{"formula": "Fe3La2", "sg": "P-3m1", "case": "(10-10) surface, 10.5 Å film", "xc": "DFT (LDA)", "work function Φ [eV]": 3.31}
{"formula": "GaFe2Ti", "sg": "Fm-3m", "case": "(110) surface, 4.1 Å film", "xc": "DFT (r2SCAN)", "work function Φ [eV]": 4.07}
{"formula": "AlAgCo2", "sg": "P3m1", "case": "(11-20) surface, 8.1 Å film", "xc": "DFT-PBEsol", "work function Φ [eV]": 4.30}
{"formula": "TaSnTiS6", "sg": "Cm", "case": "2D slab, 2 layers", "xc": "r2SCAN+D3(BJ)", "work function Φ [eV]": 5.67}
{"formula": "Al3ZnTi2", "sg": "Cmmm", "case": "(100) surface, 7.7 Å film", "xc": "hybrid DFT (HSE06)", "work function Φ [eV]": 4.19}
{"formula": "SrCaGa2", "sg": "Amm2", "case": "(110) surface, 9.1 Å film", "xc": "hybrid DFT (HSE06)", "work function Φ [eV]": 3.02}
{"formula": "Ga2Sc6N", "sg": "Fm-3m", "case": "(111) surface, 5.0 Å film", "xc": "r2SCAN+rVV10", "work function Φ [eV]": 4.02}
{"formula": "InAuLa", "case": "thin film exposing the (001) face, about 12 Å thick (on the ordered crystal's own axes)", "xc": "AM05", "work function Φ [eV]": 2.54}
{"formula": "Ga5Zn2Ag4", "sg": "C2/m", "case": "(100) surface, 9.5 Å film", "xc": "DFT (r2SCAN)", "work function Φ [eV]": 4.33}
{"formula": "MoTe2", "case": "tantalum incorporated on the molybdenum sublattice in a sheet, 1 in 12", "xc": "DFT (r2SCAN)", "work function Φ [eV]": 5.12}
{"formula": "MgHf2Ni2", "case": "(100) film, about 7 Å thick (on the ordered crystal's own axes), with Zr for the outermost Hf", "xc": "HISS", "work function Φ [eV]": 3.85}
{"formula": "Al5Cu2", "case": "thin film exposing the (101) face, about 8 Å thick, with Ni for the outermost Cu", "xc": "DFT (r2SCAN)", "work function Φ [eV]": 4.20}
{"formula": "TaRh2Ga", "sg": "P4/mmm", "case": "(110) surface, 6.1 Å film", "xc": "vdW-DF2", "work function Φ [eV]": 4.76}
{"formula": "AlCoIrMn", "sg": "F-43m", "case": "(110) surface, 4.1 Å film", "xc": "hybrid DFT (HSE06)", "remark": "doubtful", "work function Φ [eV]": 4.46}
{"formula": "NbZr4N4", "sg": "I4/m", "case": "(100) surface, 14.1 Å film", "xc": "vdW-DF3-opt1", "work function Φ [eV]": 2.85}
{"formula": "Ga6VTi5", "sg": "Immm", "case": "(001) surface, 17.5 Å film", "xc": "BEEF-vdW", "work function Φ [eV]": 4.17}